According to PBEsol, a (110) superlattice of rock-salt MgO and BeO (3 and 1 cation planes in turn, stress-free, space group Pm, pseudocubic axes a ≤ b) (remark: not checked against measurements) has an a-axis lattice constant of 4.136 angstrom, a unit-cell edge length b of 4.136 angstrom, a c-axis length of 4.266 angstrom, a V_cell/Z of 18.23 Å³ and a maximum deviation of the cell angles from 90° of 1.5 °.

At the r2SCAN level, a Be atom occupying a Si lattice site (Be_Si) in alpha-quartz SiO2 (P3221, trigonal) (net spin 1 μB at charge -1 and 0 μB at charge -2) shows a mass-weighted displacement ΔQ between charge states -1 and -2 of 1.21 amu^½ Å and a maximum ionic displacement between the -1 and -2 charge states of 0.07 angstrom.

According to ωB97M-V//ωB97X-D3(BJ), the gas-phase dissociation AlMe2(OSiH3)⁻ → AlMe(OSiH3)⁻ + CH3 (remark: not checked against measurements) has a reaction energy for dissociation at 0 K of 2.31 eV.

At the ωB97M-V/SMD//B3LYP-D4 level, the aqueous oxidation of the Si-Si bond of SiH2-SiH2 in the ring SiH2(SiH2)5 (a cluster model of amorphous silicon) by HO2⁻ (3 further explicit waters, etchant at 1 mol/L, an alternative to the lowest path found, multistep oxidation) (remark: this method missed its lab check) shows a ΔG‡(25 °C, largest rise from reactants or any earlier minimum) of 56.6 kJ/mol.